First-principles data

GaNiZr in P6̄2m, (101̄0)-oriented surface, thickness t = 11.8 Å
functional: r2SCAN+SOC
work function: 3.8 eV

Pd₃Eu in Pm3̄m, (1 1 1)-oriented surface, thickness t = 9.5 Å
functional: HSEsol
work function: 3.5 eV

GaNiPdSc in F4̄3m, (1 1 0)-oriented surface, thickness t = 10.9 Å
functional: DFT (r2SCAN)
work function: 3.9 eV

GaPdNb in I4mm, (1 1 0)-oriented surface, thickness t = 6.1 Å
functional: TM
work function: 4.3 eV

RuY₂Ca in P4/mmm, (1 1 0)-oriented surface, thickness t = 7.2 Å
functional: DFT (r2SCAN)
work function: 3.2 eV

MnV₂Ti in Immm, (1 0 0)-oriented surface, thickness t = 8.8 Å
functional: BEEF-vdW
work function: 3.8 eV

Al₈Mo₃ in C2/m, (1 0 0)-oriented surface, thickness t = 9.0 Å
functional: HSEsol
work function: 4.1 eV

1T-CoSe₂, two-dimensional (2D) nanosheet, thickness of 2 layers
functional: hybrid DFT (HSE06)
work function: 6.1 eV

ScSbTe in I4/mmm, (100) surface, 6.2 Å film
functional: r2SCAN+D3(BJ)
work function: 4.8 eV

MoCo3Ni4 in I4/mmm, (100) surface, 5.2 Å film
functional: DFT (PBEsol)
work function: 4.8 eV

Nb3Br8, Hf substituting for Nb in a sheet, 1 in 9
functional: DFT (PBEsol)
remark: doubtful
work function: 4.3 eV

TiSi in Cmmm, (010) surface, 6.2 Å film
functional: r2SCAN+rVV10
work function: 3.6 eV

WFe2Ni in I-4m2, (100) surface, 5.4 Å film
functional: optB86b-vdW
work function: 4.9 eV

MgRuO4 in P21/c, (001) surface, 10.0 Å film
functional: WC
work function: 5.5 eV

ZnAg₄ in C2/m, (0 0 1)-oriented surface, thickness t = 9.0 Å
functional: r2SCAN+SOC
work function: 4.1 eV

Ti4AgAl5 in P4/mmm, (110) surface, 4.0 Å film
functional: r2SCAN+D3(BJ)
work function: 4.0 eV

Cu₂SrAs₂ in P4/nmm, (1 0 0)-oriented surface, thickness t = 6.4 Å
functional: DFT (r2SCAN)
work function: 4.1 eV

Pd₂Cr₂C, thin film exposing the (101̄1) face, ≈7-Å-thick layer with the outermost Cr substituted by Mn, indices in the ordered crystal's lattice basis
functional: DFT (r2SCAN)
remark: doubtful
work function: 4.3 eV

In₃Pd₂Ca₂, thin film exposing the (110) face, ~8 Å thick, indexed on the ordered crystal's axes
functional: DFT (PBEsol)
work function: 3.2 eV

Pd₇Mn₃ in C2/m, (1 0 0)-oriented surface, thickness t = 6.8 Å
functional: DFT (r2SCAN)
remark: not the ground state
work function: 4.3 eV

Ga₅RhZr₃ in P6̄2m, (101̄0)-oriented surface, thickness t = 11.4 Å
functional: DFT (r2SCAN)
work function: 3.6 eV

Ba2Sr8Mg in C2/m, (110) surface, 18.2 Å film
functional: hybrid DFT (HSE06)
work function: 2.4 eV

HfGeTe, (100) film, about 10 Å thick, with Si for the outermost Ge
functional: hybrid DFT (HSE06)
work function: 4.5 eV

CoNi2Al2, (10-11) film, about 9 Å thick (on the ordered crystal's own axes), with Cu for the outermost Al
functional: DFT (PBEsol)
work function: 4.7 eV